Computed values

## GaTi2ZrC (P4/mmm, tetragonal)
r2SCAN results
absorption of a small sphere in water (400 to 700 nm): 9.8 μm²/μm³
absorption of a small sphere in water (700 to 1350 nm): 4.8 μm²/μm³

## Hf2MoPd (P4/mmm)
r2SCAN results
absorption of a small sphere in water (400 to 700 nm): 13 μm²/μm³
absorption of a small sphere in water (700 to 1350 nm): 5.6 μm²/μm³

## NiNb2Se6 (C2/m, monoclinic)
r2SCAN+rVV10 results
absorption of a small sphere in water (400 to 700 nm): 11 μm²/μm³
absorption of a small sphere in water (700 to 1350 nm): 4.1 μm²/μm³

## GaIr5Ta4 (Pmmm, orthorhombic)
r2SCAN results
absorption of a small sphere in water (400 to 700 nm): 9.8 μm²/μm³
absorption of a small sphere in water (700 to 1350 nm): 7.0 μm²/μm³

## In2PdLa (Cmcm, orthorhombic)
r2SCAN results
absorption of a small sphere in water (400 to 700 nm): 17 μm²/μm³
absorption of a small sphere in water (700 to 1350 nm): 5.3 μm²/μm³

## Mg5Ga (Cmmm)
r2SCAN results
absorption of a small sphere in water (400 to 700 nm): 6.1 μm²/μm³
absorption of a small sphere in water (700 to 1350 nm): 1.5 μm²/μm³

## B1 indium monoselenide
r2SCAN results
absorption of a small sphere in water (400 to 700 nm): 7.4 μm²/μm³
absorption of a small sphere in water (700 to 1350 nm): 26 μm²/μm³

## Zn2Rh3Co (P4/mmm, tetragonal)
r2SCAN results
absorption of a small sphere in water (400 to 700 nm): 15 μm²/μm³
absorption of a small sphere in water (700 to 1350 nm): 4.3 μm²/μm³

## GaAuNb3 (P2_13, cubic)
r2SCAN results
absorption of a small sphere in water (400 to 700 nm): 11 μm²/μm³
absorption of a small sphere in water (700 to 1350 nm): 3.5 μm²/μm³

## PtPdTiSc (F-43m, cubic)
r2SCAN results
absorption of a small sphere in water (400 to 700 nm): 24 μm²/μm³
absorption of a small sphere in water (700 to 1350 nm): 5.6 μm²/μm³

## SnPtCoSc (F-43m, cubic)
r2SCAN results
absorption of a small sphere in water (400 to 700 nm): 13 μm²/μm³
absorption of a small sphere in water (700 to 1350 nm): 2.0 μm²/μm³

## Cr3CsF9 (P6/mmm, hexagonal)
r2SCAN+U results
absorption of a small sphere in water (400 to 700 nm): 0.96 μm²/μm³
absorption of a small sphere in water (700 to 1350 nm): 22 μm²/μm³

## AlAuPt2 (P4/mmm, tetragonal)
r2SCAN results
absorption of a small sphere in water (400 to 700 nm): 23 μm²/μm³
absorption of a small sphere in water (700 to 1350 nm): 4.2 μm²/μm³

## Nb5SiB2 (I4/mcm, tetragonal)
r2SCAN results
absorption of a small sphere in water (400 to 700 nm): 12 μm²/μm³
absorption of a small sphere in water (700 to 1350 nm): 4.3 μm²/μm³

## platinum diarsenide (Pnnm, orthorhombic)
r2SCAN results
absorption of a small sphere in water (400 to 700 nm): 7.2 μm²/μm³
absorption of a small sphere in water (700 to 1350 nm): 1.5 μm²/μm³

## V3SiC (Cmcm, orthorhombic)
r2SCAN results
absorption of a small sphere in water (400 to 700 nm): 15 μm²/μm³
absorption of a small sphere in water (700 to 1350 nm): 4.3 μm²/μm³